Computed values

## Sc3MnAl3Si2 in P31m, neutral Si-on-Al antisite, 27-atom cell, from the pure elements
PBEsol results
remark: not the ground state
formation energy E_f: -0.27 eV